Simulation summary

According to rev-vdW-DF2, CoCl2 (cobalt dichloride) (P-3m1, #164) (lattice fixed to that of CoBr2) has a net magnetic moment of 1.00 μB per atom.